- LaY₄Cu (P4/mmm): SG4 electronic DOS in a window of about ±0.2 eV centered on the Fermi energy 1.541 states/eV per atom
- TaRhCo₄ (F4̄3m): DFT-r2SCAN electronic DOS in a window of about ±0.2 eV centered on the Fermi energy 1.034 states/eV per atom, spin polarization near the Fermi level -56.01 %, largest local spin magnetic moment μ_spin 1.880 μB